{"compound": "CsBC7", "space_group": "Amm2", "method": "PBE", "ΔEf [eV atom⁻¹]": -0.2}